DFT-r2SCAN gives La on Hf's site next to interstitial H in HfO2 (Pca21) (charge 0, C1 symmetry, local vibrational mode: the highest of 2, mainly a stretch of O-H) a harmonic wavenumber of 3583 cm-1, a harmonic wavenumber (D in place of the defect's H) of 2604 cm-1 and a harmonic wavenumber (¹⁸O in place of ¹⁶O at an O 0.97 Å from the defect's H) of 3572 cm-1.
DFT-PBEsol predicts that the band of the O-H stretch of weakly hydrogen-bonded OH bonded to Si (one mode per cell) at the reacting site before the step O-MoOCl3* + H2S → O-MoOCl2(SH)* + HCl (earlier: MoOCl4 binds at O-H and loses Cl as HCl) on (101)-oriented alpha-cristobalite SiO2 with 4.9 Q3 Si-OH surface sites per nm² (cell area 1.6 nm²) (remark: such values missed their lab check in r2SCAN+rVV10) has a harmonic wavenumber of 3668 cm-1.
DFT-PBEsol gives the band of the C-C stretch of CH3 bonded to C (one mode per cell) at the reacting site before the step Et* → CH2=CH2* + H* (earlier: Et is adsorbed alone) on bare (110)-oriented Mo (cell area 1.1 nm²) (remark: such values missed their lab check in r2SCAN+rVV10) a harmonic wavenumber of 972 cm-1.
DFT-PBEsol predicts that the band of the antisymmetric C-H stretch of CH2 bonded to C and Zn (mixed with the antisymmetric C-H stretch of CH3 bonded to C; one mode per cell) at the reacting site before the step ZnEt* → Zn* + Et* (earlier: ZnEt2 dissociates at its bond to Et) on bare (111)-oriented Ir (cell area 1.0 nm²) (remark: such values missed their lab check in r2SCAN+rVV10) has a harmonic wavenumber of 3023 cm-1.
DFT-HSE06 predicts that the (In_Ge–Si_Ge) defect complex in Ge-I (at the measured lattice, charge -1, C3v symmetry, local vibrational mode: the 2nd highest of 2, mainly a stretch of In-Si) has a harmonic wavenumber (64-site cell, one k-point) of 372 cm-1.
r2SCAN+rVV10 predicts that the band of the twist of CH2 bonded to two C (mixed with the twist of CH2 bonded to C and Si; one mode per cell) at the reacting site after the step N-H* + Si(nPr)(OMe)3 → N-Si(nPr)(OMe)2* + MeOH on β-Si3N4(0001) with 6.0 NH2/nm² and 6.0 NH/nm² (cell area 1.5 nm²) (remark: such values missed their lab check in r2SCAN+rVV10; the product may have lower forms) has a harmonic wavenumber of 1328 cm-1 and a harmonic wavenumber with D in place of H of 974 cm-1.
DFT-PBEsol gives the band of the bend of SiH bonded to three Si (12 modes per cell) at the reacting site before the step Si-H* + Ru(EtCp)(dmpd) → Si-Ru(EtCp)* + Hdmpd (dmpd = 2,4-dimethylpentadienyl) on H-terminated Si(100)-(2×1) (one H per dimer atom) (cell area 1.2 nm²) a harmonic wavenumber (intensity-weighted mean) of 587 cm-1.
rev-vdW-DF2 predicts that the band of the Ga-N stretch of NH2 bonded to Ga (2 modes per cell) at the reacting site before the step N-H* + SiMe3(NMe2) → N-SiMe3* + HNMe2 on GaN(10-10) with NH2 and H coadsorbed one per site on all first-layer Ga and N atoms respectively (cell area 1.0 nm²) has a harmonic wavenumber (intensity-weighted mean) of 574 cm-1.
DFT-PBEsol predicts that the band of the antisymmetric deformation of CH3 bonded to N (mixed with the umbrella of CH3 bonded to N; the lower in wavenumber of 2 such; 4 modes per cell) at the reacting site after the step Ta(NMe2)5 → Ta(NMe2)4* + NMe2* on bare Ru(0001) (1.0 nm² cell) (remark: such values missed their lab check in r2SCAN+rVV10; another conformer than in r2SCAN+rVV10; the product may have lower forms) has a harmonic wavenumber (intensity-weighted mean) of 1300 cm-1.
r2SCAN+rVV10 predicts that the band of the O-H stretch of OH bonded to Ga (one mode per cell) at the reacting site before the step O-H* + Si(OEt)4 → O-Si(OEt)3* + EtOH on amorphous InGaZnO4 slab bearing 6.9 OH per square nanometer of surface (cell area 1.2 nm²) (remark: such values missed their lab check in r2SCAN+rVV10; one small patch, and a learned potential made the glass) has a harmonic wavenumber of 3814 cm-1, an anharmonic wavenumber (Morse estimate) of 3628 cm-1 and a harmonic wavenumber with D in place of H of 2776 cm-1.
r2SCAN+rVV10 predicts that the band of the antisymmetric Hf-O stretch of OH bonded to Hf (the lower in wavenumber of 2 such; one mode per cell) at the reacting site before the step O-H* + O-Hf(OH)3* → (O)2Hf(OH)2* + H2O (earlier: HfCl4 binds at O-H and loses Cl as HCl, then H2O replaces the grafted group's Cl with OH, releasing HCl (three times)) on hydroxylated alpha-Al2O3 (0001) carrying 15.3 × 10¹⁴ bridging OH/cm² (cell area 1.4 nm²) (remark: such values missed their lab check in r2SCAN+rVV10; less sure, as it couples to atoms that were held) has a harmonic wavenumber of 540 cm-1 and a harmonic wavenumber with D in place of H of 537 cm-1.
rev-vdW-DF2 gives the band of the wag of NH2 bonded to Hf (mixed with the rock of NH2 bonded to Hf; one mode per cell) at the reacting site before the step N-H* + N-Hf(NH2)3* → (N)2Hf(NH2)2* + NH3 (earlier: HfCl4 binds at N-H and loses Cl as HCl, then NH3 replaces the grafted group's Cl with NH2, releasing HCl (three times)) on AlN(10-10), with one NH2 on each top Al and one H on each top N (0.9 nm² cell) (remark: less sure, as it couples to atoms that were held) a harmonic wavenumber of 402 cm-1.